First-principles data

crystal & space group & case & theory & remark & result \\
\hline
H₂O₂ + SiH₂(OH)(SiH₂PH₂) → H₂O + SiH₂(OH)(OSiH₂PH₂) (in water) & - & undissociated solutes at 1 mol L⁻¹ in pure water, no explicit solvent molecules & LC-ωPBE-D3(BJ)/SMD//B3LYP-D4 & checked against only a few measurements & Gibbs free energy of reaction at 25 °C -524.0 kJ mol⁻¹ \\
the gas-phase dissociative ionization e⁻ + RhCl2(OH) → RhCl(OH) + Cl⁺ + 2 e⁻ & - & - & r2SCAN-D4//ωB97X-D3(BJ) & not checked against measurements; a ground state's spin is unsure & thermodynamic threshold energy at 0 K 15.73 eV \\
hydrogenated amorphous silicon, with 10% H (modelled as H12Si108) & - & reaction Si-H + H2O → Si-OH + H2 of one molecule with one Si-H bond, at one 1.5 Å bond picked as typical, with the attacked Si bonded to 2 H and 2 Si, and the leaving H to 1 Si & r2SCAN+rVV10 & barely checked against measurements; a learned potential made the glass; probably about 0.2 eV too low, to judge by coupled cluster on molecules & ΔE‡ relative to the molecule's lowest minimum beside the bond 1.32 eV \\
a-GaZnO (Ga:Zn = 1:1) & - & O atom (bonded to 2 Ga and 2 Zn at 1.92 to 2.21 Å), undefected host, quenched structure no. 1 & r²SCAN & such values missed their lab check; a learned potential made the glass & C_Q (e²qQ/h) of ¹⁷O -2.71 MHz; asymmetry ηQ of the quadrupole coupling tensor 0.46 \\
nonstoichiometric perovskite BaTiO₃ missing 1 Ti and 2 O per 8-formula-unit supercell & - & lowest-energy config. found, stress = 0, SG Cm, pseudocubic a ≤ b ≤ c & GGA-PBEsol & the same calculation in r2SCAN+rVV10 missed its lab check; the cell is polar, so this may be a frozen ferroelectric's response & ω_soft (E ∥ a) 122 cm^-1; soft-mode frequency (E ∥ b) 122 cm^-1; polar soft-mode frequency ωSM along c 146 cm^-1; soft-mode fraction of the ionic dielectric constant along a 0.27; soft-mode fraction of the ionic dielectric tensor component ε_ion,bb 0.27; soft-mode fraction of the ionic dielectric constant along c 0.11 \\
amorphous sp²-bonded BN & - & one NH3 molecule, at one cell's lowest site, centred 2.02 Å from the nearest atom of the undisturbed glass, closest contact N to B 1.62 Å, at rest & r2SCAN+rVV10 & the glass is a bond-switching model; for the intact gas, which may also react with the glass & largest harmonic wavenumber of the guest species with the host immobilized 3480 cm^-1; 2nd highest guest harmonic frequency in the frozen-host approximation 3410 cm^-1; 3rd highest harmonic frequency from the guest-only partial Hessian 3310 cm^-1; 4th largest harmonic wavenumber of the guest species with the host immobilized 1630 cm^-1; 5th largest harmonic wavenumber of the guest species with the host immobilized 1570 cm^-1; 6th largest harmonic wavenumber of the guest species with the host immobilized 1340 cm^-1 \\
amorphous SiO₂ surface bearing 4.1 OH groups per nm² & - & reaction C4H10O3P* + H* → BuPO3H2 at a full inhibitor layer of butylphosphonic acid (bound by BuPO3H2 + OH* → PC4H10O3* + H2O; 3.4 per nm²), in-plane cell area 1.45 nm² & r2SCAN+rVV10 & this method missed its lab check on layers' densities and losses; one patch of a glass that a learned potential made; the slab has a lower form & reaction barrier 2.30 eV \\
gas-phase reaction Mn(EtCp)2 + NH3 → Mn(EtCp)(NH2) + EtCpH & - & - & transition-state theory on PBE0-D3(BJ) & not checked against measurements; the functionals disagree widely; a ground state's spin is unsure; the products need a change of spin; the barrier from the reactants' complex may be much higher & common logarithm of the pseudo-unimolecular rate constant in s⁻¹ at 200 °C with the co-reactant at 100 Pa -17.1; common logarithm of the pseudo-unimolecular rate constant in s⁻¹ at 300 °C with the co-reactant at 100 Pa -13.6; common logarithm of the pseudo-unimolecular rate constant in s⁻¹ at 400 °C with the co-reactant at 100 Pa -11.2 \\
zircon-type hafnium silicate & - & V_{O}-V_{O} pair, charge -1, spin 1/2, about C1 symmetry, nucleus: Si with 3 O at 1.68 to 1.70 Å, 2.75 Å from the atom with the most spin & PBEsol on HSE06 geometries & this charge is never the stable one; the isotropic part lacks core polarization & ²⁹Si Fermi contact term -10.2 MHz; b(²⁹Si) (A∥ = a + 2b) -6.15 MHz \\
TiSi2 & Cmcm & free-standing 0.9 nm thick (010) film, 6 atomic layers, both faces Si-terminated and cut 1.99 Å above the next Ti layer, 300 K, current along [100] & RPBE on rescaled r2SCAN geometries & not checked against measurements & width-normalized ballistic conductance 9.76 G₀/nm; G_ballistic/A 0.831 ×10¹⁵ S/m²; bulk-normalized ballistic conductance per area 2.33; σ/σ_bulk (same constant τ) 1.92 \\
gas-phase dissociation AlEt2 → AlEt + C2H5 & - & - & r2SCAN-D4//ωB97X-D3(BJ) & not checked against measurements & bond strength (BDE, 0 K) 1.75 eV \\
SiClI₂(a) → SiClI(a) + I(a) on the Si-terminated (101̄2) face of TaSi₂ & - & - & RPBE//rev-vdW-DF2 & not checked against measurements; the surface itself rearranges & surface reaction energy ΔE, each adsorbate in its own cell -0.18 eV \\
[In(H₂O)₆]³⁺(aq) + C₅HF₆O₂⁻(aq) ⇌ [In(C₅HF₆O₂)(H₂O)₄]²⁺(aq) + 2 H₂O & - & ligand, in any protonation state: hexafluoroacetylacetonate & PBE0-D3(BJ)/SMD//B3LYP-D4 with 12 explicit outer waters & the same calculation in ωB97M-V/SMD missed its lab check; the method's mean absolute error on like measurements is 2.2 log units & decadic logarithm of the complexation constant at 25 °C 5.9 \\
amorphous In-Ga-Zn-O (In:Ga:Zn = 2:3:1) & - & O atom (of a hydroxyl; neighbours Ga at 2.02 Å (which has 5 O), Ga at 2.06 Å (5 O), Zn at 2.06 Å (5 O); H at 0.985 Å; 0.98 Å from the defect) at interstitial H (charge +1; as a hydroxyl; nearest metals Ga at 2.6 Å, Zn at 2.6 Å, Ga at 2.6 Å, Ga at 2.9 Å and Ga at 3.3 Å) & LAK on r2SCAN geometries & such values missed their lab check; a learned potential made the glass & C_Q (e²qQ/h) of ¹⁷O -5.80 MHz; asymmetry ηQ of the quadrupole coupling tensor 0.26 \\
diamond-cubic germanium & - & Rh_{Ge} center, μ_tot(q = +1) = 0 μB, μ_tot(q = 0) = 1 μB & HISS & this method missed its lab check & (+1/0) donor level above the valence band 0.35 eV; (+1/0) donor level below the conduction band 0.71 eV \\
surface reaction CH₂OH_ads → HCHO_ads + H_ads on CoAl(110), Al/Co termination & - & - & r2SCAN+rVV10//rev-vdW-DF2 & not checked against measurements; the slab's lower magnetic state isn't used & surface reaction energy ΔE, each adsorbate in its own cell -1.13 eV \\
beta-Si₃N₄ (0001) with 6.0 OH and 6.0 NH groups per nm² & - & reaction O-[C3H9Si]* + MoCl5 → O-MoCl4* + [C3H9Si]Cl at a full inhibitor layer of (dimethylamino)trimethylsilane (bound by SiMe3(NMe2) + H* → SiC3H9* + C2H7N; 2.0 per nm²), less one molecule per cell,, 10 Pa gas pressure, 1.50 nm² cell & transition-state theory on optB88-vdW//r2SCAN+rVV10 & not checked against measurements; an unconfirmed saddle; the slab has a lower form; with estimated vibrations & lg(r_net / s⁻¹) per site, competing pathways excluded, T = 250 °C -17.3; lg(r_net / s⁻¹) per site, competing pathways excluded, T = 400 °C -13.0; lg(r_net / s⁻¹) per site, competing pathways excluded, T = 550 °C -10.7 \\
first intermediate in the aqueous oxidation of the Ge-Si bond of Ge(SiH3)2(OH)-SiH3 (a cluster model of SiGe) by H2O2 & - & 3 further explicit waters, etchant at 1 mol/L, multistep oxidation; at this point: with the bond whole & ωB97M-V/SMD//B3LYP-D4 & - & Ge–Si(leaving group) Wiberg bond index 0.35; IAO charge on the central Ge atom 0.03 e; IAO partial charge of the leaving silicon atom 0.86 e \\
Cu₂O(100) with bridging OH at an areal density of 5.6/nm², standing in for copper's native oxide & - & reaction C4H12NOSi* + H* → C4H13NOSi at a full inhibitor layer of bis(dimethylamino)dimethylsilane (bound by SiMe2(NMe2)2 + H* → SiC4H12N* + C2H7N; 1.4 per nm²), in-plane cell area 1.43 nm² & transition-state theory on r2SCAN+rVV10 & this method missed its lab check on layers' densities and losses; a higher saddle may lie on the way; its electronic state is in doubt; the saddle may be that of another motion & lg(r_net / s⁻¹) per site, competing pathways excluded, T = 150 °C -21.8; lg(r_net / s⁻¹) per site, competing pathways excluded, T = 250 °C -13.9; lg(r_net / s⁻¹) per site, competing pathways excluded, T = 350 °C -8.6; lg(r_net / s⁻¹) per site, competing pathways excluded, T = 450 °C -4.8 \\
interstitial F in amorphous In-Ga-Zn oxide (In:Ga:Zn = 2:2:1) & - & at a site where it rests at charge -1 as a fluoride ion, with F bonded to Zn at 1.96 Å, In at 2.10 Å, Fermi level at the conduction band minimum, against ½F2 & HSE & a learned potential made the glass; not checked against measurements; one site in one model & energy required to form the defect in charge state -1 -3.33 eV \\
H-covered Si(111) with one adatom bound to each topmost Si & - & etch step (*Si)3Si• + ClF3(g) → (*Si)3SiF + ClF2(g) (the dangling bond taking F from ClF3), A_cell = 1.15 nm² & r2SCAN+rVV10 & not checked against measurements; includes a rearrangement after desorption; other bonds change too & desorption energy E_des of the volatile product -0.48 eV \\
an isolated pair of neutral Nb and Te atoms & - & lowest electronic state found, spin-unrestricted & scalar-relativistic CCSD(T) & unlike r2SCAN's & net number of unpaired spins at a separation of 1.4 Å 1 \\
non-crystalline InGaZnO₄ formed by cooling at 3 kelvin per picosecond & - & 24 In atoms, undefected host, quenched structure no. 5 & HSE06 on r2SCAN geometries & such values missed their lab check, which had only other elements; a learned potential made the glass & ¹¹⁵In C_Q magnitude averaged over all sites 221 MHz; mean absolute ¹¹⁵In quadrupolar coupling constant C_Q over the 14 sites coordinated by 5 O atoms 235 MHz; mean absolute ¹¹⁵In quadrupolar coupling constant C_Q over the 9 sites coordinated by 6 O atoms 192 MHz \\
aqueous cleavage of the Si-O bond of Si(OSi(OH)3)(OH)2-OSi(OH)3 (a cluster model of SiO2) by HF & - & 3 extra explicit H2O, [etchant] = 1 M, associative pathway & LC-ωPBE-D3(BJ)/SMD//B3LYP-D4 & this method missed its lab check; the change with temperature is unreliable & log10 of the Eyring rate constant per bond (s⁻¹) at 80 °C and 1 M etchant 3.1 \\
gaseous TiCl3(NSi2H6) & - & name: trichloro(disilylamido)titanium & ωB97X-D3(BJ) & - & ZPE 1.701 eV \\
orthorhombic hafnium disilicide & Cmcm, orthorhombic & Si excess of 0.2 at.% & RPBE + dilute-defect thermodynamics & the same calculation in r2SCAN missed its lab check on diffusion in compounds & Ea,eff for V_Si-mediated diffusion along [001] at 300 °C (formation + migration) 1.17 eV; Ea = E_f + Em for diffusion along [001] mediated by Hf antisite-vacancy pairs at 300 °C, effective value 5.88 eV; apparent activation energy for diffusion parallel to c by the Si interstitial mechanism at 300 °C, formation and migration energies combined 3.72 eV \\
gaseous GaCpMe2 & - & name: (cyclopentadienyl)dimethylgallium & binary-encounter-Bethe (BEB) theory on Hartree-Fock orbitals with an ωB97M-V threshold & not checked against measurements & Maxwellian-averaged ionization rate coefficient at an electron temperature of 2 eV 9e-16 m³/s; Maxwellian-averaged ionization rate coefficient at an electron temperature of 3 eV 5.6e-15 m³/s; Maxwellian-averaged ionization rate coefficient at an electron temperature of 5 eV 3.1e-14 m³/s; Maxwellian-averaged ionization rate coefficient at an electron temperature of 10 eV 1.5e-13 m³/s \\
monoclinic (P21/c) HfO2 with Sr on 6.25% of the cation sites and compensating vacancies on 3.12% of the O sites & - & clamped to the polar phase's (001) plane at +2% biaxial strain, in its own lowest orientation, one quasi-random Hf30Sr2O62 cell & r2SCAN+rVV10 & - & mean Born dynamical charge of Sr 2.63 e; mean Born dynamical charge of Hf 5.08 e; mean Born dynamical charge of O -2.54 e \\
hexagonal ReB2 & P63/mmc & - & r²SCAN & not checked against measurements & electron-phonon coupling strength λ 0.230; electron–phonon transport coupling parameter λtr for current along a 0.283; transport EPC constant λtr (c axis) 0.264; ω_log 35.4 meV \\
monoclinic (P21/c) HfO2 with Zr on 75% of the cation sites, with the dopants filling adjacent cation planes in turn, normal to the polar phase's a axis & - & stress-free, Zr24Hf8O64 cell & HSE06 on r2SCAN+rVV10 geometries & not checked against measurements & energy referenced to the polar Pca21 structure -63.8 meV per formula unit \\
InF₃ (bulk) & R-3c & etch reaction InF3(s) + 2 HCl(g) → InFCl2(g) + 2 HF(g) & r2SCAN+rVV10 & - & ΔE_overall per atom removed 2.40 eV \\
dissociation of adsorbed CNH into CN* and H* on Al-terminated θ-CuAl₂(001) & - & - & harmonic transition-state theory on RPBE//rev-vdW-DF2 & the surface itself rearranges & log10 of the forward rate constant in s⁻¹ at 200 °C 4.8; log10 of the forward rate constant in s⁻¹ at 300 °C 6.3; log10 of the forward rate constant in s⁻¹ at 400 °C 7.4; log10 of the backward rate constant in site⁻¹ s⁻¹ at 300 °C and unit coverages 4.1 \\